## amorphous Al2O3 with 7.2 OH/nm², reaction O-H* + Si3H8 → O-SiH2(SiH3)* + SiH4, 1.11 nm² cell, gas at 10 Pa
transition-state theory on r2SCAN+rVV10 results
remark: this method missed its lab check on sticking probabilities; a higher saddle may lie on the way; includes a surface proton's move; one patch of a glass that a learned potential made; other bonds change too; the slab has a lower form; with estimated vibrations
lg(r_net / s⁻¹) per site, competing pathways excluded, T = 150 °C: -4.9
lg(r_net / s⁻¹) per site, competing pathways excluded, T = 250 °C: -4.3
lg(r_net / s⁻¹) per site, competing pathways excluded, T = 350 °C: -3.8
lg(r_net / s⁻¹) per site, competing pathways excluded, T = 450 °C: -3.5